First-principles data

compound	symmetry	system	theory	result
CuPt-ordered InGaP2	R3m	Ga 2p core level, reference: gallium, in space group 64	r2SCAN	electron binding energy with the valence band edge Ev taken as zero 1116.72 eV; core-electron binding energy shift (ΔCEBE) 0.32 eV; initial-state term of the binding energy shift ΔEB -0.38 eV; final-state contribution to the core-level shift 0.69 eV
MgIn2GeN4	I-42m	N 1s core level	HSE06	electron binding energy with the valence band edge Ev taken as zero 394.24 eV
bismuth oxyselenide (Bi₂O₂Se)	I4/mmm	Se 3d core level, reference: 2H-NbSe2, in space group 194	r2SCAN	electron binding energy with the valence band edge Ev taken as zero 52.19 eV; core-electron binding energy shift (ΔCEBE) -0.91 eV; initial-state term of the binding energy shift ΔEB -1.14 eV; final-state contribution to the core-level shift 0.23 eV
ordered AgInSe₀.₅S₁.₅	C2	S 2p3/2 core level	HSE06	electron binding energy with the valence band edge Ev taken as zero 160.73 eV
germanium (Ge)	-	Ge 3d5/2 core level	HSE06	electron binding energy with the valence band edge Ev taken as zero 28.96 eV
pseudobrookite magnesium dititanate	-	O 1s core level, reference: IrO2, in space group 136	r2SCAN	electron binding energy with the valence band edge Ev taken as zero 527.63 eV; core-electron binding energy shift (ΔCEBE) -2.37 eV; initial-state term of the binding energy shift ΔEB -3.76 eV; final-state contribution to the core-level shift 1.39 eV
Bi₄As₂Se₃	P-3m1	Bi 4f core level, reference: bismuth, in space group 166	r2SCAN	electron binding energy with the valence band edge Ev taken as zero 157.35 eV; core-electron binding energy shift (ΔCEBE) 0.35 eV; initial-state term of the binding energy shift ΔEB 0.28 eV; final-state contribution to the core-level shift 0.07 eV
keatite (silica)	P4₃2₁2	Si 2p core level, reference: silicon, in space group 227	r2SCAN	electron binding energy with the valence band edge Ev taken as zero 100.05 eV; core-electron binding energy shift (ΔCEBE) 1.26 eV; initial-state term of the binding energy shift ΔEB -1.56 eV; final-state contribution to the core-level shift 2.82 eV
stannite Cu2MnSnS4	I-42m	S 2p3/2 core level	HSE06	electron binding energy with the valence band edge Ev taken as zero 161.22 eV
CaV3O8	C2/m	Ca 2p3/2 core level	r²SCAN+U	electron binding energy with the valence band edge Ev taken as zero 347.16 eV
wolframite-type nickel molybdate	-	O 1s core level, reference: IrO2, in space group 136	r2SCAN	electron binding energy with the valence band edge Ev taken as zero 528.59 eV; core-electron binding energy shift (ΔCEBE) -1.41 eV; initial-state term of the binding energy shift ΔEB -2.26 eV; final-state contribution to the core-level shift 0.85 eV
VTaO₅	Pnma	O 1s core level, reference: IrO2, in space group 136	r2SCAN	electron binding energy with the valence band edge Ev taken as zero 528.05 eV; core-electron binding energy shift (ΔCEBE) -1.95 eV; initial-state term of the binding energy shift ΔEB -3.22 eV; final-state contribution to the core-level shift 1.27 eV
K2P3	Fddd	P 2p core level, reference: CoP, in space group 62	r2SCAN	electron binding energy with the valence band edge Ev taken as zero 128.81 eV; core-electron binding energy shift (ΔCEBE) -0.69 eV; initial-state term of the binding energy shift ΔEB -1.51 eV; final-state contribution to the core-level shift 0.81 eV
AuRu2O3F6	Cm	F 1s core level	HSE06	electron binding energy with the valence band edge Ev taken as zero 680.64 eV
güggenite (MgCu₂O₃)	-	Mg 2p core level, reference: magnesium, in space group 194	r2SCAN	electron binding energy with the valence band edge Ev taken as zero 48.52 eV; core-electron binding energy shift (ΔCEBE) -0.98 eV; initial-state term of the binding energy shift ΔEB -2.77 eV; final-state contribution to the core-level shift 1.79 eV
α-Bi₂O₅Se	-	O 1s core level, reference: IrO2, in space group 136	r2SCAN	electron binding energy with the valence band edge Ev taken as zero 528.53 eV; core-electron binding energy shift (ΔCEBE) -1.47 eV; initial-state term of the binding energy shift ΔEB -2.64 eV; final-state contribution to the core-level shift 1.17 eV
Ru₂SrO₆	P-31m	Sr 3d core level, reference: strontium, in space group 225	r2SCAN	electron binding energy with the valence band edge Ev taken as zero 131.72 eV; core-electron binding energy shift (ΔCEBE) -2.48 eV; initial-state term of the binding energy shift ΔEB -3.97 eV; final-state contribution to the core-level shift 1.49 eV
AgTlTeO₃	Iba2	Tl 4f7/2 core level	HSE06	electron binding energy with the valence band edge Ev taken as zero 115.25 eV
rutile titanium dioxide	P4₂/mnm	Ti 2p core level, reference: titanium, in space group 194	r2SCAN	electron binding energy with the valence band edge Ev taken as zero 455.82 eV; core-electron binding energy shift (ΔCEBE) 2.02 eV; initial-state term of the binding energy shift ΔEB 0.38 eV; final-state contribution to the core-level shift 1.64 eV
chalcopyrite copper gallium sulfide	I-42d	Cu 2p core level, reference: copper, in space group 225	r2SCAN	electron binding energy with the valence band edge Ev taken as zero 932.37 eV; core-electron binding energy shift (ΔCEBE) -0.33 eV; initial-state term of the binding energy shift ΔEB -1.38 eV; final-state contribution to the core-level shift 1.05 eV
Bi2WO6	Aea2	W 4f core level, reference: tungsten, in space group 229	r2SCAN	electron binding energy with the valence band edge Ev taken as zero 33.12 eV; core-electron binding energy shift (ΔCEBE) 1.72 eV; initial-state term of the binding energy shift ΔEB 0.37 eV; final-state contribution to the core-level shift 1.34 eV
M-gadolinium niobate	-	O 1s core level	HSE06	electron binding energy with the valence band edge Ev taken as zero 526.36 eV
cadmium cyanamide (CdCN₂)	R-3m	C 1s core level, reference: graphite, in space group 194	r2SCAN	electron binding energy with the valence band edge Ev taken as zero 285.50 eV; core-electron binding energy shift (ΔCEBE) 1.10 eV; initial-state term of the binding energy shift ΔEB 0.20 eV; final-state contribution to the core-level shift 0.89 eV
InZn₂PN₄	Pmn2₁	P 2p core level, reference: CoP, in space group 62	r2SCAN	electron binding energy with the valence band edge Ev taken as zero 130.88 eV; core-electron binding energy shift (ΔCEBE) 1.38 eV; initial-state term of the binding energy shift ΔEB -0.27 eV; final-state contribution to the core-level shift 1.65 eV
Mg2V2O7	P-1	Mg 2p core level, reference: magnesium, in space group 194	r2SCAN	electron binding energy with the valence band edge Ev taken as zero 47.72 eV; core-electron binding energy shift (ΔCEBE) -1.78 eV; initial-state term of the binding energy shift ΔEB -3.97 eV; final-state contribution to the core-level shift 2.19 eV
AlWO4	C2/m	O 1s core level	HSE06	electron binding energy with the valence band edge Ev taken as zero 528.48 eV
MnCuO₂	C2/m	O 1s core level	HSE06	electron binding energy with the valence band edge Ev taken as zero 528.49 eV
BaZr(BO3)2	R-3	O 1s core level, reference: IrO2, in space group 136	r2SCAN	electron binding energy with the valence band edge Ev taken as zero 528.86 eV; core-electron binding energy shift (ΔCEBE) -1.14 eV; initial-state term of the binding energy shift ΔEB -3.51 eV; final-state contribution to the core-level shift 2.37 eV
Ba2YNbO6	Fm-3m	O 1s core level, reference: IrO2, in space group 136	r2SCAN	electron binding energy with the valence band edge Ev taken as zero 527.55 eV; core-electron binding energy shift (ΔCEBE) -2.45 eV; initial-state term of the binding energy shift ΔEB -3.80 eV; final-state contribution to the core-level shift 1.35 eV
Al2Ge2O7	C2/c	O 1s core level, reference: IrO2, in space group 136	r2SCAN	electron binding energy with the valence band edge Ev taken as zero 529.07 eV; core-electron binding energy shift (ΔCEBE) -0.93 eV; initial-state term of the binding energy shift ΔEB -3.50 eV; final-state contribution to the core-level shift 2.57 eV
manganese metasilicate clinopyroxene	-	Si 2p3/2 core level	r²SCAN+U	electron binding energy with the valence band edge Ev taken as zero 102.80 eV
ordered Ga₀.₈₇₅Al₀.₁₂₅P	F-43m	Al 2p core level, reference: aluminium, in space group 225	r2SCAN	electron binding energy with the valence band edge Ev taken as zero 72.61 eV; core-electron binding energy shift (ΔCEBE) -0.09 eV; initial-state term of the binding energy shift ΔEB -0.86 eV; final-state contribution to the core-level shift 0.77 eV